Within r²SCAN, Cu_Ir (next to 12 Ir) in RuIr₃ (space group P6̄m2) (on 1 of 27 sublattice sites) (remark: doubtful) is found to have a substitutional energy of 0.30 eV.
Within r2SCAN+rVV10, Sb_S (site 2 of 3) in Cu₂MnSiS₄ (space group Pmn2₁) (on 1 of 16 sublattice sites) is found to have a substitutional energy of 2.93 eV.
Pb substituting for Ba (site 2 of 3) in Ba5Hf4S13 (space group I4/mmm) (1 in 10) was studied in optB86b-vdW (remark: doubtful: it includes the strain energy of another functional's geometry), where its substitutional energy equals 4.52 eV.
Within MS-PBEl, Nb substituting for Ag (site 2 of 2) in Ag3PSe4 (space group Pmn21) (1 in 12) (remark: doubtful: it includes the strain energy of another functional's geometry) is found to have a substitutional energy of 0.02 eV.